DFT results

Calculations on Hg8S2Se3Te3 (Pm) with LDA (remark: doubtful: it includes the strain energy of another functional's geometry) yield a formation enthalpy of -0.10 eV atom⁻¹. Calculations on In3GaTe4 (P3m1) (+2% biaxial strain in the (0001) plane) with LDA yield a V/N of 34.0 Å³ per atom. With GGA-PBEsol, we obtain for 3R-CuAlO2 a CBM effective mass of 0.68 m0. With MACE-MPA-0 (machine-learned potential), we obtain for ZnRuAs2 (R3m) a lowest optical-branch frequency at the BZ center (negative for an imaginary mode) of 44.72 cm-1. With PET-OMAD-S (machine-learned potential), we obtain for IrPtGeSi (Pm) (+1.5% biaxial strain in the (001) plane) a V/N of 15.3 Å³ per atom. With r²SCAN+rVV10, we obtain for Sr2TiFeO6 (P4/mmm) an electronic density of states near the Fermi level (within about 0.2 eV) of 0.136 states/eV per atom, an electron spin polarization in an energy window around EF of 68.57 % and a largest single-site spin moment (m_max) of 3.379 μ_B. With PET-OMAD-S+D3(BJ) (machine-learned potential), we obtain for Cs2PbSnCl6 (P4/m) (under uniaxial strain of -2% in the [110] direction) a V/N of 32.0 Å³ per atom. With rev-vdW-DF2, we obtain for Pb6SiC3 (R3m) a V/N of 22.5 Å³ per atom. With LDA, we obtain for CoV2S2Se2 (Cm) ((001) in-plane biaxial strain of -0.5%) an electronic density of states near the Fermi level (within about 0.2 eV) of 0.666 states/eV per atom, a strain energy per atom of 0.640 meV atom⁻¹ and a mean biaxial stress (tension positive) of -1.335 GPa. Calculations on NbTi3O8 (P2/m) (+2% biaxial strain in (010), no Poisson relaxation) with rSCAN (remark: doubtful) yield an electronic density of states near the Fermi level (within about 0.4 eV) of 0.325 states/eV per atom. Calculations on Sc2InGaO6 (R3) with GGA-PBE yield a V/N of 11.8 Å³ per atom. With GGA-PBE, we obtain for WMoIrO9 (P4mm) (external pressure of 12 GPa) (remark: doubtful: the average over energy may be far from the value at the Fermi level itself, and can even change the other way) an electronic density of states near the Fermi level (within about 0.4 eV) of 0.258 states/eV per atom. Calculations on a 2D sheet of HfVTe4 with GGA-PBEsol yield a ⟨dNN⟩ of 2.746 angstrom, a vertical height h between the lowest and highest atoms of 3.611 angstrom, a lattice constant a of 3.725 angstrom, a cell parameter along the b axis of 6.410 angstrom and a mean distance d_avg of the 3 nearest atoms from the Te site of 2.778 angstrom. Calculations on Ni2NCl (P-4m2) with LDA yield an average electron speed at the Fermi level of 1.533 10⁵ m/s. With GGA-PBEsol, we obtain for Nb2SC MAX phase an electronic density of states near the Fermi level (within about 0.2 eV) of 0.413 states/eV per atom. With GW (G₀W₀@PBE), we obtain for zinc-blende SiGe (F-43m) a theoretical smallest valence-to-conduction band gap at the same k-point of 2.202 eV. With vdW-DF-cx, we obtain for orthorhombic MgGeN2 (Pna21) a CBM effective mass of 0.24 m0. With rigid-ion Morse (force field), we obtain for Ba4Zr3SnO12 (P4/mmm) (+2% biaxial strain in (001), no Poisson relaxation) a lowest optical-branch frequency at the BZ center (negative for an imaginary mode) of 62.03 cm-1. Calculations on GeSiO4 (C2221) (+2.4% shear strain between [010] and [100]) with GGA-PBEsol yield a CBM effective mass of 0.54 m0. Calculations on Ag2H2OTe (Pm) with HSE (remark: doubtful: the step to a band edge, which was taken from another method's bands, may not hold here) yield a theoretical band gap Eg of 0.84 eV. Calculations on beta-Sn3N4 (P63/m) with RPBE (remark: doubtful: it includes the strain energy of another functional's geometry) yield a relative total energy (P31c phase taken as zero) of 1.89 meV atom⁻¹. With PET-OMat-S (machine-learned potential), we obtain for IrNiSi4 (P4/mmm) a stiffness matrix element C44 of 50.45 GPa, a Poisson's ratio (Voigt–Reuss–Hill average) of 0.382, a longitudinal sound velocity vl (polycrystalline) of 5.569 km s⁻¹, a speed of sound (shear waves, polycrystal) of 2.436 km s⁻¹ and a ΘD (elastic) of 336.3 K. Calculations on CsVBr3 (P63/mmc) (ISPIN = 1) with r²SCAN (remark: doubtful: it includes the strain energy of another functional's geometry) yield an energy relative to the ferromagnetically initialized configuration of 1899 meV per V atom. With GGA-PBEsol, we obtain for ZrTiSi4 (F222) a lattice constant a of 4.926 angstrom, a cell parameter along the b axis of 8.423 angstrom, a lattice parameter c of 8.734 angstrom, a mass density of 4.608 g/cm³ and a ⟨dNN⟩ of 2.589 angstrom.